Simulation summary

1. w-AlN, Ga incorporated on the Al sublattice neighboring Zr incorporated on the Al sublattice (GaAl–ZrAl), charge 0, spin 1/2, about Cs symmetry, nucleus: Ga with 4 N at 1.92 to 1.96 Å, part of the defect, 3.32 Å from the atom with the most spin: PBEsol on HSE06 geometries (remark: the isotropic part lacks core polarization) ⁶⁹Ga isotropic hyperfine coupling 138 MHz, ⁶⁹Ga anisotropic hyperfine parameter b (A∥ = a + 2b) 4.32 MHz
2. α-cristobalite SiO2(101) with 4.9 single silanols per nm², band of the O-H stretch of OH bonded to Hf and Si (one mode per cell) at the reacting site before the step O-Hf(OMe)3* + H2O → O-Hf(OH)(OMe)2* + MeOH (earlier: Hf(OMe)4 monomer binds at O-H and loses OMe as MeOH), 1.6 nm² cell: PBEsol (remark: not checked against measurements; rough, from few k-points) IR intensity per cell summed over both in-plane directions 220 km/mol
3. HfAl$_2$O$_5$ (amorphous), one H2 molecule, at one cell's bottleneck, in a ring of 3 Al, 2 Hf and 5 O atoms, centred 1.59 Å from the nearest atom of the undisturbed glass, closest contact H to O 1.93 Å, at the transition state: r2SCAN+rVV10 (remark: a learned potential made the glass; bonds of the glass change; for the intact gas, which may also react with the glass) harmonic vibrational frequency of the guest's highest mode with the glass atoms frozen 4370 cm^-1, rigid-host harmonic frequency ω of guest mode 2 (in descending order of frequency) 1010 cm^-1, 3rd highest guest harmonic frequency in the frozen-host approximation 880 cm^-1, 4th highest harmonic vibrational wavenumber of the guest in the rigid glass 680 cm^-1, 5th highest harmonic vibrational wavenumber of the guest in the rigid glass 550 cm^-1
4. the reaction hfac* + HCOOH* → Hhfac* + HCOO* on Rh(100), Hhfac: hexafluoroacetylacetone (enol), hfac: hexafluoroacetylacetonate: RPBE//rev-vdW-DF2 (remark: a lower minimum lies just before the saddle) energy barrier measured from the isolated adsorbed reactants 0.13 eV
5. B3-type ZnO with Mn at 8.33% cation-site occupancy, zero pressure, one Zn$_{44}$Mn$_4$O$_{48}$ SQS: PBEsol (remark: not checked against measurements) a-axis length 4.559 Å
6. Si(100)-(2×1):Cl with one Cl per dimer Si atom, one impact of a neutral 50 eV Ar atom, incident at 75° from the normal, on a line that passes 0.97 Å from Cl 1.9 Å above the top and 0.70 Å from Cl 1.9 Å above the top, slab at 0 K: r2SCAN molecular dynamics (remark: one trajectory, not a mean) final KE of the retained atoms (t = 567 fs) 1.35 eV, potential energy change at the end of the simulation (567 fs) 1.07 eV, cumulative energy removed by heat-bath damping at the end of the run (t = 567 fs) 3.04 eV
7. zinc-doped BeO, hexagonal BN-like polymorph with planarity enforced, 50% cation-site doping, zero pressure, one Be$_{24}$Zn$_{24}$O$_{48}$ SQS: PBEsol (remark: not checked against measurements) energy above the wurtzite phase 242.1 meV per formula unit
8. clean Ir(111), reaction MoCl5 → MoCl4* + Cl* (dissociative adsorption), 1.02 nm² slab cell: transition-state theory on RPBE//r2SCAN+rVV10 (remark: r2SCAN+rVV10 missed its lab check on barriers) log10(k/s⁻¹) from the adsorbed state at 100 °C 10.9, log10(k/s⁻¹) from the adsorbed state at 200 °C 11.3, log10(k/s⁻¹) from the adsorbed state at 300 °C 11.6, log10(k/s⁻¹) from the adsorbed state at 400 °C 11.8
9. interstitial H in amorphous In-Mg-Zn oxide (In:Mg:Zn = 3:1:2): HSE06 (relaxed in HSE06) (remark: a learned potential made the glass; not checked against measurements; in r2SCAN it would probably ionise first at some sites) site-to-site standard deviation of the lowest H hopping barrier, metal-to-metal hops, q = -1 0.35 eV
10. perovskite SrHfO$_3$:(Bi,K) with 1 Bi and 1 K on the Sr sublattice, 8 formula units, 0 K clamped monodomain response, lowest-energy atomic arrangement found, zero-stress geometry in Pm, axes a$_{pc}$ ≤ b$_{pc}$ ≤ c$_{pc}$: PBEsol (remark: not checked against measurements; the field probably drives it into or near another form; the cell is polar, so this may be a frozen ferroelectric's response) large-signal ε$_r$ (E ∥ a, ±1 MV/cm) 92.1, electric-field-induced polarisation in the a direction at 1 MV/cm 8.06 μC/cm², energy stored per unit volume at 1 MV/cm in the a direction 4.19 J/cm³
11. breaking of the silicon–oxygen bond of Si(OH)F$_2$-OSi(OH)$_3$, a cluster mimicking SiO$_2$, by the F⁻ anion with the NH$_4$⁺ cation in water, 3 extra explicit H2O, [preassociated etchant] = 1 M, associative mechanism: r2SCAN-D4/SMD//B3LYP-D4 (remark: this method missed its lab check) Gibbs free energy of activation ΔG‡ at 25 °C for the greatest climb from the reactants or any previously reached minimum 53.9 kJ/mol, log10 of the per-bond transition state theory rate in s⁻¹ at 25 °C with 1 M preformed etchant complex 3.4
12. tungstenite (WS$_2$) (#194), N incorporated on the S sublattice (NS), 2H polytype, at the measured lattice, charge -1, C3v symmetry, atom: the defect's N, with 3 W as neighbours: r2SCAN largest principal self-force constant with all other atoms frozen 17.4 eV/Å², intermediate principal value of the onsite force-constant tensor Φ$_{ii}$ (all other atoms clamped) 17.2 eV/Å², minimum principal value of the onsite force-constant tensor Φ$_{ii}$ (all other atoms clamped) 16.9 eV/Å²
13. amorphous In-Ga-Zn oxide (In:Ga:Zn = 1:2:1), O atom (bonded to 1 In and 2 Ga; 2.12 Å from the defect) at interstitial H (charge +1; as a hydroxyl; nearest metals Ga at 2.4 Å, Zn at 2.6 Å, Ga at 2.7 Å, Ga at 3.3 Å and In at 3.4 Å): r2SCAN (remark: such values missed their lab check; a learned potential made the glass; the sign means little, as η is near 1) ¹⁷O quadrupole coupling constant (C_Q) -3.90 MHz, electric field gradient asymmetry parameter 0.91
14. the gas-phase ligand exchange SiH(N(CH3)2)3 + Al(CH3)3 → SiH(CH3)(N(CH3)2)2 + Al(N(CH3)2)(CH3)2: r2SCAN-D4//ωB97X-D3(BJ) (remark: not checked against measurements; a lower saddle may exist) ΔH‡(298 K) relative to separated reactants on the singlet surface 27.0 kJ/mol
15. MgO (Fm-3m), Na on Mg's site next to Ti on Mg's site, charge -1, spin 1, about C2v symmetry, nucleus: Ti with 6 O at 2.13 to 2.20 Å, part of the defect and with the most spin: HSE06 (remark: not checked against measurements) C$_Q$(⁴⁷Ti) -37.7 MHz, asymmetry parameter η 0.31
16. rutile GeO$_2$, Sb incorporated on the Ge sublattice neighboring the O vacancy (SbGe–VO), charge +1, atom: Ge with 5 O at 1.80 to 1.90 Å, 2.1 Å from the defect: r2SCAN (remark: the vacancy's electrons may be shared out unevenly) ground-state q$_{Bader}$(Ge) 2.40 e, Bader charge difference Δq of Ge (defective minus pristine crystal) -0.18 e
17. gas-phase ligand exchange MnCp2 + AlH3 → MnHCp + AlH2Cp: ωB97X-D3(BJ) (remark: a ground state's spin is unsure) length of the first reactant's manganese–carbon bond undergoing reaction 2.39 Å, Mayer bond order of the first reactant's reacting manganese–carbon bond 1.41, Hirshfeld stockholder charge of the first reactant's manganese atom 0.37 e
18. amorphous oxide with a metal composition of In:Ga:Zn = 3:2:1, O atom (bonded to 2 In and 2 Ga; 2.51 Å from the defect) at an O vacancy holding one H (charge -1; as H on metal; the missing O was bonded to 2 In and 2 Ga; nearest metals Ga at 1.7 Å, Ga at 1.9 Å, In at 2.9 Å, In at 3.4 Å and In at 3.4 Å): r2SCAN (remark: not checked against measurements; a learned potential made the glass; it may ionize in a larger cell; metals trap two of the electrons, and in HSE06 such forms are almost never as stable as charge +1; includes a lasting rearrangement of the glass; without the cell's charged background, about 0.2 eV higher per unit of positive charge; with the core hole its sign may differ) initial-state O 1s core-level binding energy shift relative to the O average in the defect-free film 0.58 eV, O 1s binding energy shift without final-state effects, relative to the same atom in the absence of the defect 0.22 eV
19. diamond(111), with one H on each top C atom, after adsorbing 18.3 O per nm², reaction H2O(g) → O(surface) + H2(g), lateral cell area of 0.88 nm²: rev-vdW-DF2//r2SCAN+rVV10 (remark: r2SCAN+rVV10 missed its lab check on metals) average reaction energy from zero to this coverage 0.96 eV
20. baddeleyite (ZrO$_2$), Ti incorporated on the Zr sublattice neighboring the O vacancy (TiZr–VO), charge +1, spin 1/2, on the O site with 3 Zr at a mean 2.09 Å, about C1 symmetry, nucleus: O with 1 Ti at 1.95 Å and 2 Zr at 2.11 to 2.17 Å, 1.95 Å from the atom with the most spin: DD-PBE0 on HSE06 geometries ¹⁷O Fermi contact term 4.64 MHz, ¹⁷O anisotropic HFCC A$_{aniso}$ (A∥ = A$_{iso}$ + 2A_aniso) -1.71 MHz, integrated spin magnetization in the atom's Voronoi volume 0.000 electrons
21. amorphous indium gallium oxide with an atomic In:Ga ratio of 2:1, O atom (of those within 4 Å) whose 1s level changes most at an O vacancy (charge +2): r2SCAN with half a core hole (remark: such values missed their lab check; a learned potential made the glass; some sites aren't minima in HSE06; some sites include a lasting rearrangement of the glass) site-matched ΔE$_0$ of the O K edge onset relative to the pristine host, averaged over 5 sites bonded to 3 In -0.44 eV, average defect-induced shift in the oxygen K-edge absorption onset over the 6 sites with 3 In and 1 Ga bonded neighbours, each referenced to the same atom without the defect 0.01 eV, average defect-induced shift in the oxygen K-edge absorption onset over the 4 sites with 1 In and 2 Ga bonded neighbours, each referenced to the same atom without the defect 0.30 eV, 35-site average of the O K-edge NEXAFS centroid shift with respect to the same atom in the defect-free cell -0.17 eV, O K-edge absorption centroid shift relative to the same atom without the defect, minimum over 35 sites -1.04 eV, O K-edge XAS center-of-mass shift relative to the same atom with no defect (top of the range over 35 sites) 0.40 eV
22. Ti$_2$CN (#141), Mg diffusion by exchange with a vacancy, ordered alloy, substitutional on the Ti site, paired with a Ti vacancy: RPBE on r2SCAN geometries (remark: the same calculation in r2SCAN missed its lab check) Q at fixed vacancy concentration 4.13 eV
23. cubic AlAs, C incorporated on the As sublattice neighboring O incorporated on the As sublattice (CAs–OAs), charge 0, Cs symmetry, atom: the defect's O, with 3 Al as neighbours: r2SCAN (remark: further local modes may be missing) Einstein frequency along the stiffest axis (all other atoms fixed) 421 cm^-1, single-atom vibrational frequency along the axis of intermediate stiffness with all other atoms frozen 410 cm^-1, single-atom vibrational frequency in the softest direction with all other atoms frozen 309 cm^-1
24. wurtzite ZnO (P63mc), Na on Zn's site next to Na on Zn's site, charge -1, spin 1/2, about Cs symmetry, nucleus: Zn with 4 O at 1.96 to 1.98 Å, 4.81 Å from the atom with the most spin, mean of 2 alike: PBEsol on HSE06 geometries (remark: another electronic state than HSE06's) zinc-67 nuclear quadrupole coupling constant (NQCC) -2.48 MHz, integrated spin magnetization in the atom's Voronoi volume 0.004 electrons
25. In$_{0.5}$Ga$_{0.5}$As (110) surface, no adsorbates, etch step *GaBr2 + Br2(g) → *GaBr2-Br + Br (on 1 As), where Br is shared with In (Br2 splitting its Br-Br bond; once the site has reacted with 2 Br2), lateral cell area of 1.46 nm²: rev-vdW-DF2//r2SCAN+rVV10 (remark: not checked against measurements; a barrierless path may exist; a higher saddle may lie on the way; a lower path may exist; the alloy is an ordered stand-in; the reference surface relaxed to a lower form; the saddle covers only a later part of the step) activation barrier relative to the initial state 0.66 eV, relative energy of the transition state, with the separated reactants as zero -1.95 eV
26. amorphous oxide with a metal composition of In:Ga:Zn = 10:1:1, O atom (bonded to 2 In, 1 Ga and 1 Zn; 3.33 Å from the defect) at an O vacancy holding two H (charge +2; as one H on metal and a hydroxyl; the missing O was bonded to 3 In and 1 Ga; nearest metals Ga at 1.8 Å, In at 2.2 Å, In at 2.5 Å, In at 2.8 Å and In at 3.6 Å): r2SCAN (remark: such values missed their lab check; a learned potential made the glass; includes a lasting rearrangement of the glass) ¹⁷O quadrupole coupling constant (C_Q) 2.04 MHz, electric field gradient asymmetry parameter 0.75
27. V_N defect in the interface region of SiO$_2$ on GaN(1$\bar{1}$00), 4.4 Å from the interface 1 plane, in GaN, coordinated to 4 Ga: HISS (remark: one site in one model; the same calculation in HSE06 missed its lab check) effective Hubbard correlation energy U of the defect at charge +2 -0.02 eV, effective Hubbard correlation energy U of the defect at charge +1 2.67 eV, effective Hubbard correlation energy U of the defect at charge 0 0.15 eV
28. Au(111)/Pca2_1-HfO$_2$(111)/Au(111) junction in short circuit, 6 cation layers thick, fcc Au strained to match the film, abrupt interfaces, single domain, polarization referenced to cubic fluorite: LDA on r2SCAN+rVV10 geometries (remark: not checked against measurements; the electrode is strained by up to 7.7%; an electrode reconstructed) out-of-plane electric field in the film (negative when opposite to the polarization) -3.5 MV/cm
29. a single Sb adatom on θ-TaN(0001), with a full layer of NH in the places of the next N, unreacted with the surface: PBEsol (remark: the same calculation in r2SCAN+rVV10 missed its lab check; an idealized termination) E$_b$ = E$_{slab}$ + E$_{atom}$ − E$_{slab}$+atom 0.92 eV
30. amorphous indium gallium oxide with an atomic In:Ga ratio of 1:2, O atom (bonded to 3 In and 1 Ga; 2.53 Å from the defect) at an O vacancy holding one H (charge +1; as H on metal; the missing O was bonded to 1 In and 2 Ga; nearest metals Ga at 1.7 Å, In at 2.2 Å, Ga at 2.4 Å, In at 3.2 Å and Ga at 3.6 Å): r2SCAN (remark: not checked against measurements; a learned potential made the glass; without the cell's charged background, about 0.2 eV higher per unit of positive charge; with the core hole its sign may differ) initial-state O 1s core-level binding energy shift relative to the O average in the defect-free film 0.13 eV, O 1s binding energy shift without final-state effects, relative to the same atom in the absence of the defect 0.10 eV
31. TaSi$_2$ (#180), diffusion of interstitial Pd: PBEsol on r2SCAN geometries (remark: not checked against measurements) E$_m$ along [100] 1.41 eV, E$_m$ (3D) 1.76 eV, solution energy at the highest saddle point, relative to bulk Pd 4.44 eV
32. β-Si$_3$N$_4$(0001) with surface group densities of 6.0 nm⁻² for NH$_2$ and 6.0 nm⁻² for NH, etch step (*N)SiF3 + COF2(g) → *N(COF) + SiF4(g) (COF2 breaking the last Si-N back bond; once the site has reacted with 2 HF; the site also has a dative bond), periodic slab with a lateral area of 1.50 nm²: rev-vdW-DF2//r2SCAN+rVV10 (remark: not checked against measurements; other bonds change too; the reference surface relaxed to a lower form) ΣE(isolated products) − ΣE(isolated reactants) -1.03 eV